formula; space group; case; functional; remark; net spin on the atom (in its Voronoi cell) [electrons]
4H-SiC; P63mc; N on C's site next to a vacancy of Si, 4H polytype, charge -1, spin 1, on the hexagonal site of C and the quasi-cubic site of Si, about Cs symmetry, nucleus: C with 3 Si at 1.82 to 1.84 Å, with the most spin, mean of 2 alike; r²SCAN on HSE06 geometries; -; 0.551
Si; -; point defect Tc_Si, charge +1, spin 1, about Td symmetry, nucleus: Si with 3 Si at 2.36 Å and 1 Tc at 2.42 Å, 2.42 Å from the atom with the most spin, mean of 4 alike; PBEsol on HSE06 geometries; "not fully relaxed; another electronic state than HSE06's; not a gapped ground state in this method"; 0.003
monoclinic HfO2; -; point defect Ru_i, charge +1, spin 1/2, about Ci symmetry, nucleus: Hf with 7 O at 2.03 to 2.28 Å, 4.72 Å from the atom with the most spin, mean of 2 alike; DD-PBE0 on HSE06 geometries; -; 0.006
α-quartz SiO2; P3221; interstitial F next to interstitial F, charge -1, spin 1/2, about C1 symmetry, nucleus: Si with 2 F at 1.66 to 1.70 Å and 4 O at 1.68 to 1.85 Å, 1.85 Å from the atom with the most spin; DD-PBE0 on HSE06 geometries; "this charge is never the stable one; HSE06, which gave the structure, may spread the hole too far"; -0.013